First-principles data

r2SCAN+rVV10 gives CsInSbTe in P-1 a net moment of 0.00 μB per atom.
HSEsol predicts that KCu3Ni3Sc(P2O7)4 in P2 (remark: the magnetic order is undecided) has a net moment of 0.02 μB per atom.
r2SCAN+rVV10 gives In4SnBi2Te in P4mm a net moment of 0.00 μB per atom.
r²SCAN predicts that Mg5Ni2ZnSb2Te4 in R3m has a net moment of 0.00 μB per atom.
r²SCAN gives Gd16Si8O39 in P1 (remark: the magnetic order is undecided) a net moment of 0.00 μB per atom.
r²SCAN gives Ni4IrPd3 in P4/mmm a net moment of 0.69 μB per atom.
r2SCAN+rVV10 gives SbO(PO4) in C2/c a net moment of 0.00 μB per atom.
r2SCAN+rVV10 gives Zn9In14Te6Se24 in C2 a net moment of 0.00 μB per atom.
r²SCAN predicts that m-Li2ZrO3 has a net moment of 0.00 μB per atom.
r²SCAN gives ThWCoSi2 in Cccm (remark: the magnetic order is undecided) a net moment of 0.18 μB per atom.
r²SCAN predicts that CuOsO4 in P2/c has a net moment of 0.16 μB per atom.
r2SCAN+U predicts that LiCrSiO4 in Cmcm has a net moment of 0.00 μB per atom.